DFT results

Crystal & System & Theory & Remark & Result \\
\hline
model 2 of SiO$_2$ on polar 4H-SiC surfaces & C dangling bond (backed by three Si) (charge 0; spin moment 1 μB; 1.0 Å into the 4H-SiC from the interface at the C face (000-1) of 4H-SiC; nearest its centre are C at 0.0 Å, Si at 1.8 Å and Si at 1.8 Å) in a stack & PBEsol on HSE06 geometries & atoms' shifts narrowly missed their lab check; one small model of the interface & initial-state shift in the 1s binding energy of one oxygen atom caused by the defect centered 3.5 Å away -0.05 eV \\
layer of (001)-oriented m-HfO$_2$ with an amorphous SiO$_2$ underlayer & interstitial H (charge +1; 0.4 Å into the amorphous SiO2 from the interface; nearest its centre are H at 0.0 Å, O at 1.0 Å and O at 2.2 Å) in a stack & PBEsol on HSE06 geometries & atoms' shifts narrowly missed their lab check; one small model of the interface & defect-induced chemical shift of the oxygen 1s binding energy (initial state, one atom, lower-valued of 2 environments at 3.3 Å from the defect centre) 0.29 eV; initial-state O 1s core-electron binding energy shift (ΔCEBE) induced by the defect on one atom lying 3.3 Å from its centre, the higher in value of 2 classes at that radius 0.51 eV; initial-state shift in the 4f binding energy of one hafnium atom caused by the defect centered 3.3 Å away 0.27 eV; initial-state shift in the 1s binding energy of one oxygen atom caused by the defect centered 3.4 Å away 0.41 eV \\
Si(001)/SiO$_2$/HfO$_2$ stack & O vacancy (charge 0; 2.7 Å into the amorphous SiO2 from the SiO2/HfO2 interface nearest the channel's upper face; nearest its centre are Si at 1.3 Å, Si at 1.4 Å and O at 2.2 Å) in a stack & PBEsol on HSE06 geometries & atoms' shifts narrowly missed their lab check; one small model of the interface & initial-state O 1s core-electron binding energy shift (ΔCEBE) induced by the defect on one atom lying 2.7 Å from its centre, the higher in value of 2 classes at that radius 0.04 eV; initial-state shift in the 1s binding energy of one oxygen atom caused by the defect centered 3.6 Å away 0.00 eV; initial-state shift in the 2p binding energy of one silicon atom caused by the defect centered 3.7 Å away -0.03 eV; defect-induced chemical shift of the silicon 2p binding energy (initial state, one atom, lower-valued of 2 environments at 3.8 Å from the defect centre) -0.04 eV; initial-state Si 2p core-electron binding energy shift (ΔCEBE) induced by the defect on one atom lying 3.8 Å from its centre, the higher in value of 2 classes at that radius 0.14 eV; initial-state shift in the 4f binding energy of one hafnium atom caused by the defect centered 3.8 Å away 0.04 eV \\
SiO$_2$ on InGaZnO$_4$ (both amorphous) & O vacancy with added H (charge +3; 1.2 Å into the amorphous InGaZnO4 from the interface; nearest its centre are H at 0.0 Å, O at 1.0 Å and O at 1.8 Å) in a stack & PBEsol on HSE06 geometries & atoms' shifts narrowly missed their lab check; one small model of the interface; includes a wider rearrangement of the stack; atoms move off their sites; the passivant doesn't stay bonded at the defect & initial-state shift in the 1s binding energy of one oxygen atom caused by the defect centered 1.0 Å away 1.17 eV; initial-state shift in the 1s binding energy of one oxygen atom caused by the defect centered 1.8 Å away 0.82 eV; initial-state shift in the 2p binding energy of one gallium atom caused by the defect centered 2.2 Å away 0.75 eV; initial-state shift in the 1s binding energy of one oxygen atom caused by the defect centered 2.2 Å away 0.88 eV; initial-state shift in the 3d binding energy of one indium atom caused by the defect centered 2.6 Å away 0.65 eV; defect-induced chemical shift of the oxygen 1s binding energy (initial state, one atom, lower-valued of 2 environments at 2.8 Å from the defect centre) 0.49 eV \\
ZrO$_2$ on Al$_2$O$_3$ (both amorphous) & O vacancy (charge 0; 3.1 Å into the amorphous Al2O3 from the interface; nearest its centre are Al at 1.4 Å, Al at 1.6 Å and O at 2.4 Å) in a stack & PBEsol on HSE06 geometries & atoms' shifts narrowly missed their lab check; one small model of the interface; includes a wider rearrangement of the stack & initial-state O 1s core-electron binding energy shift (ΔCEBE) induced by the defect on one atom lying 2.6 Å from its centre, the higher in value of 2 classes at that radius 0.13 eV; initial-state shift in the 1s binding energy of one oxygen atom caused by the defect centered 2.7 Å away -0.11 eV; initial-state shift in the 2p binding energy of one aluminum atom caused by the defect centered 2.8 Å away -0.17 eV; initial-state shift in the 1s binding energy of one oxygen atom caused by the defect centered 2.9 Å away -0.04 eV; initial-state shift in the 1s binding energy of one oxygen atom caused by the defect centered 3.0 Å away -0.99 eV; initial-state shift in the 1s binding energy of one oxygen atom caused by the defect centered 3.1 Å away 0.08 eV \\
SiO2 on Si0.75Ge0.25(001) strained to Si & interstitial H (charge +1; 1.4 Å into the amorphous SiO2 from the interface; nearest its centre are H at 0.0 Å, O at 1.0 Å and O at 2.3 Å) in a stack & PBEsol on HSE06 geometries & atoms' shifts narrowly missed their lab check; one small model of the interface; the alloy is an ordered stand-in & initial-state shift in the 1s binding energy of one oxygen atom caused by the defect centered 1.0 Å away 2.99 eV; initial-state shift in the 1s binding energy of one oxygen atom caused by the defect centered 2.3 Å away 0.77 eV; initial-state shift in the 2p binding energy of one silicon atom caused by the defect centered 2.4 Å away 1.21 eV; initial-state shift in the 2p binding energy of one silicon atom caused by the defect centered 2.5 Å away 0.92 eV; defect-induced chemical shift of the oxygen 1s binding energy (initial state, one atom, lower-valued of 2 environments at 2.9 Å from the defect centre) 0.48 eV; initial-state O 1s core-electron binding energy shift (ΔCEBE) induced by the defect on one atom lying 2.9 Å from its centre, the higher in value of 2 classes at that radius 0.88 eV \\
amorphous Al2O3 on amorphous In3GaZn2O8 & interstitial H (charge +1; 4.1 Å into the amorphous Al2O3 from the interface; nearest its centre are H at 0.0 Å, O at 1.0 Å and O at 1.5 Å) in a stack & PBEsol on HSE06 geometries & atoms' shifts narrowly missed their lab check; one small model of the interface; includes a wider rearrangement of the stack & initial-state shift in the 1s binding energy of one oxygen atom caused by the defect centered 2.4 Å away 0.23 eV; initial-state shift in the 1s binding energy of one oxygen atom caused by the defect centered 2.5 Å away 0.42 eV; initial-state shift in the 2p binding energy of one aluminum atom caused by the defect centered 2.5 Å away 0.29 eV; initial-state shift in the 2p binding energy of one aluminum atom caused by the defect centered 2.6 Å away 0.50 eV; initial-state shift in the 1s binding energy of one oxygen atom caused by the defect centered 2.9 Å away 0.32 eV; initial-state shift in the 1s binding energy of one oxygen atom caused by the defect centered 3.3 Å away 0.42 eV \\
amorphous HfO2 and amorphous SiO2 between TiN(001) electrodes with 1.7 more O per nm² & La on Hf's site (2.9 Å into the amorphous HfO2 from the electrode's outer plane; nearest its centre are La at 0.0 Å, O at 2.2 Å and O at 2.3 Å) in a stack & PBEsol on r²SCAN geometries & atoms' shifts narrowly missed their lab check; one small model of the interface; includes a wider rearrangement of the stack & initial-state shift in the 1s binding energy of one oxygen atom caused by the defect centered 2.2 Å away -0.43 eV; defect-induced chemical shift of the oxygen 1s binding energy (initial state, one atom, lower-valued of 2 environments at 2.3 Å from the defect centre) -0.40 eV; initial-state O 1s core-electron binding energy shift (ΔCEBE) induced by the defect on one atom lying 2.3 Å from its centre, the higher in value of 2 classes at that radius -0.20 eV; initial-state shift in the 1s binding energy of one oxygen atom caused by the defect centered 2.4 Å away -0.32 eV; defect-induced chemical shift of the oxygen 1s binding energy (initial state, one atom, lower-valued of 2 environments at 2.5 Å from the defect centre) -0.31 eV; initial-state O 1s core-electron binding energy shift (ΔCEBE) induced by the defect on one atom lying 2.5 Å from its centre, the higher in value of 2 classes at that radius -0.01 eV \\